Simulation summary

PBEsol gives the neutral Cd vacancy (site 4 of 5) in Cd₅HgS₆ in P3m1 (36-atom cell) a mean outward relaxation of the nearest neighbours around the defect of -0.134 Å and a maximum host-atom displacement of 0.222 Å.
PBEsol gives the neutral Ta vacancy in Ta₂NbC₃ in P3̄m1 (24-atom cell) a mean outward relaxation of the nearest neighbours around the defect of 0.038 Å and a maximum host-atom displacement of 0.111 Å.
PBEsol predicts that a neutral Si-on-C antisite (next to 3 Si and 1 Ta) in TaSiC2 in P63mc (32-atom cell) has a mean outward relaxation of the nearest neighbours around the defect of 0.286 Å and a maximum host-atom displacement of 0.552 Å.
PBEsol predicts that the neutral Cd vacancy in CdSnPAs in R3m (28-atom cell) has a mean outward relaxation of the nearest neighbours around the defect of -0.498 Å and a maximum host-atom displacement of 0.621 Å.